At the DFT-r2SCAN level, Sn substituting for Al in ZnAl2Se4 [I-42m] (1 in 10) shows a net spin moment of the cell of 0.995 μB and a largest spin moment on one atom of 0.166 μB.
At the rVV10 level, the Ti_{Sn} defect in SnSb2Te4 [R-3m, rhombohedral] (1 in 4) (remark: doubtful: the moment doesn't fit the electron count, so bands are partly filled on this k-mesh) shows a net spin moment of the cell of 1.687 μB and a largest spin moment on one atom of 1.197 μB.
At the mBEEF level, a neutral Ag vacancy (site 2 of 2) in LiAg2BiCl6 [R3] (30-atom cell) shows a net spin moment of the cell of 1 μB and a largest spin moment on one atom of 0.155 μB.
At the DFT-PBEsol level, Si substituting for P in KPO2H2 [C2/c] (1 in 4) shows a net spin moment of the cell of 1 μB and a largest spin moment on one atom of 0.185 μB.
At the HSEsol level, the neutral V_{Zn} defect (site 3 of 4) in Cd3Zn4O7 [R3m, rhombohedral] (42-atom cell) shows a net spin moment of the cell of 2 μB and a largest spin moment on one atom of 0.623 μB.
At the r²SCAN+rVV10 level, the Nb_{Mo} defect in ordered VW0.5Mo0.5Te4 [P3m1, trigonal] (1 in 4) (remark: doubtful: the moment doesn't fit the electron count, so bands are partly filled on this k-mesh) shows a net spin moment of the cell of 7.667 μB and a largest spin moment on one atom of 1.254 μB.
According to DFT (LDA), the neutral O_{i} defect in YCuF6 [R-3, rhombohedral] (32-atom cell) has a net spin moment of the cell of 8.007 μB and a largest spin moment on one atom of 1.091 μB.
At the r²SCAN+rVV10 level, a neutral F vacancy in MnHfF6 [Fm-3m] (32-atom cell) shows a net spin moment of the cell of 19 μB and a largest spin moment on one atom of 4.449 μB.